Calculated properties

| Crystal | Space group | System | Functional | Result |
|---|---|---|---|---|
| Ta₄NbV₃C₄ | Pm | - | DFT (PBEsol) | electronic DOS in a window of about ±0.4 eV centered on the Fermi energy 0.434 states/eV per atom |
| fluorite-type Al2Cu | Fm-3m | started as I4/mmm | DFT (PBEsol) | electronic DOS in a window of about ±0.2 eV centered on the Fermi energy 0.281 states/eV per atom; average Fermi velocity 11.49 10⁵ m/s; relative energy vs. the Fm3̄m polymorph -0.91 meV atom⁻¹ |